Computed values

Task: estimate the PBEsol result for RbClF2 [C2/m, #12] (lattice fixed to that of CsClF2) (remark: without LO-TO splitting).
Answer: highest zone-center phonon frequency 445 cm-1